Calculations on Ru3Co (Immm) with r²SCAN yield a V/N of 13 Å³/atom.